DFT results

When the (100) surface of Ta₃Ga₂ (space group P4/mbm) (10.3 Å film) is calculated with DFT-PBEsol, the specific surface energy is 2.92 J/m².
When PdAg₂ZnAl₄ (space group Amm2) is calculated with PET-OMAD-S (machine-learned potential) (remark: without LO-TO splitting), the highest Γ-point phonon frequency is 343 1/cm.
When the (100) surface of beta-Ga₂O₃ (space group C2/m) (6.0 Å film) is calculated with DFT-PBEsol, the specific surface energy is 0.56 J/m².
We ran PW91 on the (111) surface of L12 Fe3Pt (space group Pm-3m) (4.2 Å film) and found that its net spin moment is 2.26 μB per atom.
When AgAuCuSn (space group P3m1) is calculated with DFT-PBEsol, the volume per atom is 19.1 A^3/atom.
We ran DFT (LDA) on orthorhombic PtSi (space group Pnma) and found that its DOS within ~0.2 eV of EF is 0.245 states/eV per atom.
We ran DFT (LDA) on the (10-10) surface of VMoN2 (space group P63/mmc) (9.7 Å film) and found that its DOS within ~0.2 eV of EF is 0.572 states/eV per atom.
We ran DFT-r2SCAN on a neutral Au-on-Mg antisite in B2 MgAu (space group Pm-3m) (32-atom cell, Mg-rich) and found that its E_f is 2.15 eV.
We ran PET-OMAD-S (machine-learned potential) on Zn₃Hg₃S₄Se₂ (space group P1) and found that its bulk modulus B0 is 63 GPa.
We ran DFT (LDA) on GaBi (space group P4/nmm) and found that its DOS within ~0.4 eV of EF is 0.326 states/eV per atom.
When a sheet of As2Se3 (space group P21/c) (2 layers) is calculated with HSE06@PBE, the ionization energy is 5.52 eV.
We ran DFT-PBEsol on Cs₂AgInCl₆ double perovskite (space group Fm3̄m) (remark: doubtful) and found that its average electronic part of the relative permittivity is 4.008.
We ran revTPSS on the (100) surface of Al5P4As (space group I-4) (17.6 Å film) and found that its ionization energy is 5.18 eV.
When the (100) surface of RuC2 (space group Pmmn) (3.8 Å film) is calculated with optB88-vdW, the work function Φ is 4.73 eV.
We ran WC on the (110) surface of PdPt₂Ni (space group Pmmm) (8.9 Å film) and found that its DOS within ~0.2 eV of EF is 1.732 states/eV per atom, its spin polarization near the Fermi level is -38.03 % and its largest atomic spin magnetic moment is 0.893 μ_B.
We ran DFT-r2SCAN on a N atom occupying an O lattice site (N_O) in TiO₂ (space group P6₂22) (16.7% N) and found that its total spin moment per cell is 1 μ_B and its largest atomic spin magnetic moment is 0.615 μ_B.